DFT results

When the Mössbauer hyperfine parameters of 119Sn in SnCdAg2Se4 (Pm) is calculated with r²SCAN+rVV10, the isomer shift against CaSnO3 or SnO2 (Sn) is 1.79 mm/s, the quadrupole splitting (Sn) is 0.84 mm/s, the field gradient Vzz (Sn) is -9.78 ×10²¹ V/m² and the field gradient's asymmetry (Sn) is 0.49.

When the Mössbauer hyperfine parameters of 119Sn in SnZnGe2O6 (C2/c) is calculated with r²SCAN, the isomer shift against CaSnO3 or SnO2 (Sn) is 3.06 mm/s, the quadrupole splitting (Sn) is 1.91 mm/s, the field gradient Vzz (Sn) is -22.3 ×10²¹ V/m² and the field gradient's asymmetry (Sn) is 0.45.

We ran r²SCAN+rVV10 on the Mössbauer hyperfine parameters of 119Sn in SnBa2As2 (P4/mbm) and found that its isomer shift against CaSnO3 or SnO2 (Sn) is 2.72 mm/s, its quadrupole splitting (Sn) is 3.13 mm/s, its field gradient Vzz (Sn) is -37.8 ×10²¹ V/m² and its field gradient's asymmetry (Sn) is 0.00.

We ran r²SCAN+rVV10 on the Mössbauer hyperfine parameters of 119Sn in BiSn2Ca2 (P4/mbm) and found that its isomer shift against CaSnO3 or SnO2 (Sn) is 2.13 mm/s, its quadrupole splitting (Sn) is 1.28 mm/s, its field gradient Vzz (Sn) is -15.4 ×10²¹ V/m² and its field gradient's asymmetry (Sn) is 0.09.

When the Mössbauer hyperfine parameters of 119Sn in SnGaBrCl4 (C2/m) is calculated with r²SCAN+rVV10, the isomer shift against CaSnO3 or SnO2 (Sn) is 4.06 mm/s, the quadrupole splitting (Sn) is 1.16 mm/s, the field gradient Vzz (Sn) is -12.8 ×10²¹ V/m² and the field gradient's asymmetry (Sn) is 0.76.

When the 119Sn Mössbauer spectrum of EuSn3 (Pm-3m) is calculated with r²SCAN, the isomer shift against CaSnO3 or SnO2 (Sn) is 2.52 mm/s, the quadrupole splitting (Sn) is -1.24 mm/s and the field gradient Vzz (Sn) is 14.9 ×10²¹ V/m².

We ran r²SCAN on the Mössbauer hyperfine parameters of 119Sn in SnTi2S4 (C2/m) and found that its isomer shift against CaSnO3 or SnO2 (Sn) is 3.70 mm/s, its quadrupole splitting (Sn) is 1.21 mm/s, its field gradient Vzz (Sn) is -13.1 ×10²¹ V/m² and its field gradient's asymmetry (Sn) is 0.84.

We ran r²SCAN+rVV10 on the 119Sn Mössbauer spectrum of Y6Sn2AsTe3 (C2/m) and found that its isomer shift against CaSnO3 or SnO2 (Sn) is 1.87 mm/s, its quadrupole splitting (Sn) is -0.09 mm/s, its field gradient Vzz (Sn) is 1.07 ×10²¹ V/m² and its field gradient's asymmetry (Sn) is 0.08.

When the 119Sn Mössbauer spectrum of La5Sn2Sb2 (Cmce) is calculated with r²SCAN+rVV10, the isomer shift against CaSnO3 or SnO2 (Sn) is 1.88 mm/s, the quadrupole splitting (Sn) is -1.14 mm/s, the field gradient Vzz (Sn) is 13.7 ×10²¹ V/m² and the field gradient's asymmetry (Sn) is 0.15.

When the Mössbauer hyperfine parameters of 119Sn in SnTe2Se6 (C2/m) is calculated with r²SCAN+rVV10, the isomer shift against CaSnO3 or SnO2 (Sn) is 1.44 mm/s, the quadrupole splitting (Sn) is 0.13 mm/s, the field gradient Vzz (Sn) is -1.47 ×10²¹ V/m² and the field gradient's asymmetry (Sn) is 0.47.

We ran r²SCAN on the Mössbauer hyperfine parameters of 119Sn in Sn2GaGe (I-42d) and found that its isomer shift against CaSnO3 or SnO2 (Sn) is 2.06 mm/s, its quadrupole splitting (Sn) is -0.39 mm/s, its field gradient Vzz (Sn) is 4.53 ×10²¹ V/m² and its field gradient's asymmetry (Sn) is 0.44.

We ran r²SCAN on the Mössbauer hyperfine parameters of 119Sn in SnIn3Mg2 (Fmmm) and found that its isomer shift against CaSnO3 or SnO2 (Sn) is 2.38 mm/s, its quadrupole splitting (Sn) is 0.29 mm/s, its field gradient Vzz (Sn) is -3.19 ×10²¹ V/m² and its field gradient's asymmetry (Sn) is 0.79.

We ran r²SCAN on the 119Sn Mössbauer spectrum of La5Pt2Sn (I4/mcm) and found that its isomer shift against CaSnO3 or SnO2 (Sn) is 1.81 mm/s, its quadrupole splitting (Sn) is 0.29 mm/s, its field gradient Vzz (Sn) is -3.45 ×10²¹ V/m² and its field gradient's asymmetry (Sn) is 0.00.

When the 119Sn Mössbauer spectrum of Y4Ga3Sn (Pmm2) is calculated with r²SCAN, the isomer shift against CaSnO3 or SnO2 (Sn) is 1.78 mm/s, the quadrupole splitting (Sn) is 0.83 mm/s, the field gradient Vzz (Sn) is -10.0 ×10²¹ V/m² and the field gradient's asymmetry (Sn) is 0.18.

When the 119Sn Mössbauer spectrum of Li8SnO6 (R-3) is calculated with r²SCAN, the isomer shift against CaSnO3 or SnO2 (Sn) is 0.18 mm/s, the quadrupole splitting (Sn) is 0.12 mm/s, the field gradient Vzz (Sn) is -1.50 ×10²¹ V/m² and the field gradient's asymmetry (Sn) is 0.00.

When the Mössbauer hyperfine parameters of 119Sn in Sn2PdSr2O8 (C2/m) is calculated with r²SCAN, the isomer shift against CaSnO3 or SnO2 (Sn) is 0.33 mm/s, the quadrupole splitting (Sn) is -0.85 mm/s, the field gradient Vzz (Sn) is 9.83 ×10²¹ V/m² and the field gradient's asymmetry (Sn) is 0.50.

We ran r²SCAN on the Mössbauer hyperfine parameters of 119Sn in SnIn2Zn (P4/mmm) and found that its isomer shift against CaSnO3 or SnO2 (Sn) is 2.89 mm/s, its quadrupole splitting (Sn) is -0.13 mm/s, its field gradient Vzz (Sn) is 1.59 ×10²¹ V/m² and its field gradient's asymmetry (Sn) is 0.00.

We ran r²SCAN on the Mössbauer hyperfine parameters of 119Sn in SnNi2Hf2 (P4/mbm) and found that its isomer shift against CaSnO3 or SnO2 (Sn) is 1.45 mm/s, its quadrupole splitting (Sn) is -0.81 mm/s, its field gradient Vzz (Sn) is 9.74 ×10²¹ V/m² and its field gradient's asymmetry (Sn) is 0.00.

When the Mössbauer hyperfine parameters of 119Sn in SnKCl3 (R3c) is calculated with r²SCAN+rVV10, the isomer shift against CaSnO3 or SnO2 (Sn) is 3.74 mm/s, the quadrupole splitting (Sn) is 1.06 mm/s, the field gradient Vzz (Sn) is -12.7 ×10²¹ V/m² and the field gradient's asymmetry (Sn) is 0.00.

We ran r²SCAN on the Mössbauer hyperfine parameters of 119Sn in SnIn7 (Fm-3m) and found that its isomer shift against CaSnO3 or SnO2 (Sn) is 2.86 mm/s and its quadrupole splitting (Sn) is 0.00 mm/s.

We ran r²SCAN+rVV10 on the Mössbauer hyperfine parameters of 119Sn in SnZrSeS3 (Pmn21) and found that its isomer shift against CaSnO3 or SnO2 (Sn) is 1.22 mm/s, its quadrupole splitting (Sn) is -0.50 mm/s, its field gradient Vzz (Sn) is 6.03 ×10²¹ V/m² and its field gradient's asymmetry (Sn) is 0.12.

When the Mössbauer hyperfine parameters of 119Sn in SnGaMgSc (Pmmm) is calculated with r²SCAN, the isomer shift against CaSnO3 or SnO2 (Sn) is 1.95 mm/s, the quadrupole splitting (Sn) is -1.32 mm/s, the field gradient Vzz (Sn) is 13.9 ×10²¹ V/m² and the field gradient's asymmetry (Sn) is 0.95.

When the 119Sn Mössbauer spectrum of Sc2Au2Sn (P4/mbm) is calculated with r²SCAN, the isomer shift against CaSnO3 or SnO2 (Sn) is 1.85 mm/s, the quadrupole splitting (Sn) is -0.31 mm/s, the field gradient Vzz (Sn) is 3.71 ×10²¹ V/m² and the field gradient's asymmetry (Sn) is 0.00.

We ran r²SCAN+rVV10 on the Mössbauer hyperfine parameters of 119Sn in SnF4 (I4/mmm) and found that its isomer shift against CaSnO3 or SnO2 (Sn) is -0.21 mm/s, its quadrupole splitting (Sn) is 2.09 mm/s, its field gradient Vzz (Sn) is -25.3 ×10²¹ V/m² and its field gradient's asymmetry (Sn) is 0.00.